Simulation summary

With HISS, we obtain for Ga$_{2}$Au$_{4}$FeMn [P4/mmm, no. 123] a density of states within about 0.2 eV of the Fermi level of 0.236 states/eV per atom, a spin polarisation near the Fermi level of -20.06 % and a largest spin moment on one atom of 4.492 μB.

Calculations on BiAg$_{3}$Te$_{4}$ [C2/m, no. 12] with r²SCAN yield a density of states within about 0.2 eV of the Fermi level of 0.367 states/eV per atom.

With GGA-PBEsol, we obtain for CdAg3 [Cmcm] a density of states within about 0.2 eV of the Fermi level of 0.221 states/eV per atom and an energy relative to the Pm-3m structure of 12.97 meV/atom.

Calculations on GdCoGe3 [I4mm] with GGA-PBEsol yield a density of states within about 0.2 eV of the Fermi level of 0.388 states/eV per atom, a spin polarisation near the Fermi level of -15.62 %, a shear modulus (Hill average) of 55.23 GPa, a Young's modulus (Hill average) of 141.9 GPa, an elastic constant C11 of 192.7 GPa and an elastic constant C12 of 65.18 GPa.

With r²SCAN, we obtain for Ru$_{3}$Si [Fm$\bar{3}$m, no. 225] a density of states within about 0.2 eV of the Fermi level of 0.919 states/eV per atom, a mean Fermi velocity of 2.683 10⁵ m/s, a spin polarisation near the Fermi level of 29.30 % and a largest spin moment on one atom of 1.710 μB.

Calculations on trigonal K$_2$TiN$_2$ [P-3m1, trigonal] ((0001) in-plane biaxial strain of -2.4%) with GGA-PBEsol yield a density of states within about 0.2 eV of the Fermi level of 0.408 states/eV per atom, an energy relative to the unstrained cell of 12.40 meV/atom and a mean in-plane stress, positive in tension of -4.801 GPa.

With GGA-PBEsol, we obtain for Sn$_{4}$CuPt$_{3}$Ba$_{2}$ [P$\bar{4}$m2, no. 115] (+3% uniaxial strain along [001]) a density of states within about 0.2 eV of the Fermi level of 0.519 states/eV per atom, an energy relative to the unstrained cell of 5.087 meV/atom and a uniaxial stress, positive in tension of 2.105 GPa.

Calculations on ZnNi$_{3}$Sr$_{2}$Ge$_{4}$ [P$\bar{4}$m2, no. 115] with HSE12 yield a density of states within about 0.2 eV of the Fermi level of 0.296 states/eV per atom.